Computed values

RPBE on r2SCAN+rVV10 geometries run on Cs single atom on defective free-standing graphene with one C vacancy (remark: not checked against measurements) finished: out-of-plane migration barrier through the layer from the landing site = 10.21 eV
HSE06+rVV10 on r2SCAN+rVV10 geometries run on one Al atom on free-standing monolayer 1H-WS2 with two neighbouring empty S columns (remark: not checked against measurements; leaving the opening costs more) finished: out-of-plane migration barrier through the layer from the landing site = 1.75 eV
r2SCAN+rVV10 run on one C atom on defective freestanding ML h-BN (single V_B) (remark: r2SCAN+rVV10 missed the one such barrier measured; only between two bound sites, not for getting free) finished: sheet-crossing barrier E_b referenced to the landing site = 0.04 eV
HSE06+rVV10 on r2SCAN+rVV10 geometries run on W single atom on free-standing 1H-phase MoS₂ monolayer with one Nb dopant occupying one Mo site (remark: not checked against measurements; the path crosses beside the opening; a trap on the path costs more to leave; assumes that the spin changes freely) finished: out-of-plane migration barrier through the layer from the landing site = 1.52 eV
r2SCAN+rVV10 run on single W atom on freestanding 1H-WSe₂ monolayer with two adjacent Se column vacancies (four Se atoms missing) (remark: not checked against measurements; leaving the opening costs more) finished: out-of-plane migration barrier through the layer from the landing site = 1.13 eV
RPBE on r2SCAN+rVV10 geometries run on one Cu atom on free-standing monolayer 1H-MoS2 with O in place of both S atoms of one column (remark: not checked against measurements) finished: out-of-plane migration barrier through the layer from the landing site = 4.15 eV
HSE06+rVV10 on r2SCAN+rVV10 geometries run on one Li atom on defective free-standing monolayer 1H-MoS₂ (a single V_S in the upper face) under 4% biaxial tension (remark: not checked against measurements; assumes that the spin changes freely) finished: out-of-plane diffusion barrier across the sheet from the top side, from the landing site = 2.95 eV, E_a for penetration of the sheet from below, from the landing site = 3.14 eV
RPBE on r2SCAN+rVV10 geometries run on one Cr atom on free-standing monolayer h-BN with a divacancy (remark: not checked against measurements; leaving the opening costs more) finished: out-of-plane migration barrier through the layer from the landing site = 0.19 eV
rev-vdW-DF2 on r2SCAN+rVV10 geometries run on Ir on free-standing pristine graphene under +4% biaxial strain (tensile) (remark: not checked against measurements) finished: out-of-plane migration barrier through the layer from the landing site = 4.97 eV
HSE06+rVV10 on r2SCAN+rVV10 geometries run on single Ta atom on freestanding 1H-WS₂ monolayer with two adjacent S column vacancies (four S atoms missing) (remark: not checked against measurements; leaving the opening costs more) finished: out-of-plane migration barrier through the layer from the landing site = 2.65 eV
HSE06+rVV10 on r2SCAN+rVV10 geometries run on one Bi atom on free-standing monolayer 1H-MoS2 with O in place of one S of the upper face (remark: not checked against measurements; assumes that the spin changes freely) finished: out-of-plane diffusion barrier across the sheet from the top side, from the landing site = 6.61 eV, E_a for penetration of the sheet from below, from the landing site = 6.47 eV
rev-vdW-DF2 on r2SCAN+rVV10 geometries run on single Pd atom on suspended pristine single-layer 1H-WSe₂, 2% biaxial tension applied (remark: not checked against measurements) finished: out-of-plane migration barrier through the layer from the landing site = 2.75 eV
r2SCAN+rVV10 run on one Mg atom on free-standing graphene with a six-atom hole (one ring) whose 6 rim atoms are replaced by O (remark: not checked against measurements) finished: out-of-plane migration barrier through the layer from the landing site = 0.26 eV
rev-vdW-DF2 run on single Bi atom on S-deficient freestanding monolayer 1H-NbS₂, one S atom removed from the top surface (remark: not checked against measurements; from below, a trap on the path costs more to leave) finished: out-of-plane diffusion barrier across the sheet from the top side, from the landing site = 4.78 eV, E_a for penetration of the sheet from below, from the landing site = 3.95 eV
RPBE on r2SCAN+rVV10 geometries run on single Ca atom on freestanding h-BN monolayer with a 21.8° tilt grain boundary of pentagon-heptagon (5-7) pairs containing N-N bonds (remark: not checked against measurements) finished: out-of-plane diffusion barrier across the sheet from the top side, from the landing site = 2.86 eV, E_a for penetration of the sheet from below, from the landing site = 3.98 eV
rev-vdW-DF2 run on one gallium atom on an unsupported 1H-NbS₂ monolayer with a pair of sulfur vacancies stacked directly above one another in the two faces (remark: not checked against measurements) finished: out-of-plane migration barrier through the layer from the landing site = 1.38 eV
rev-vdW-DF2 on r2SCAN+rVV10 geometries run on one W atom on free-standing monolayer 1H-MoTe2 with O in place of one Te of the upper face (remark: not checked against measurements; the top is a crossing of two electronic states; assumes that the spin changes freely) finished: out-of-plane diffusion barrier across the sheet from the top side, from the landing site = 5.00 eV, E_a for penetration of the sheet from below, from the landing site = 0.69 eV
RPBE on r2SCAN+rVV10 geometries run on isolated Li atom on suspended single-layer h-BN containing a hexavacancy whose 6 edge atoms are each passivated by one H (remark: not checked against measurements) finished: out-of-plane migration barrier through the layer from the landing site = 0.39 eV
HSE06+rVV10 on r2SCAN+rVV10 geometries run on one antimony atom on an unsupported 1H-MoTe₂ monolayer with a pair of tellurium vacancies stacked directly above one another in the two faces (remark: not checked against measurements; leaving the opening costs more; this method shows no barrier at that structure) finished: out-of-plane migration barrier through the layer from the landing site = -0.03 eV
r2SCAN+rVV10 run on single Mn atom on free-standing pristine h-BN monolayer (remark: not checked against measurements; assumes that the spin changes freely) finished: out-of-plane migration barrier through the layer from the landing site = 6.21 eV
RPBE on r2SCAN+rVV10 geometries run on single Sn adatom on a free-standing pristine 1H-WSe₂ monolayer (remark: not checked against measurements; assumes that the spin changes freely) finished: out-of-plane migration barrier through the layer from the landing site = 5.37 eV
r2SCAN+rVV10 run on single Ta atom on unsupported monolayer hexagonal BN with a one-ring, six-atom pore (remark: not checked against measurements; the atom falls into the opening, which then holds it; leaving the opening costs more) finished: out-of-plane migration barrier through the layer from the landing site = 0.00 eV
rev-vdW-DF2 on r2SCAN+rVV10 geometries run on isolated Cd atom on suspended single-layer h-BN containing a hexavacancy whose 6 edge atoms are each passivated by one H (remark: not checked against measurements) finished: out-of-plane migration barrier through the layer from the landing site = 1.89 eV
RPBE on r2SCAN+rVV10 geometries run on Re (single atom) / free-standing pristine 1L 1T-TiS₂ (remark: not checked against measurements; a trap on the path costs more to leave) finished: out-of-plane migration barrier through the layer from the landing site = 0.65 eV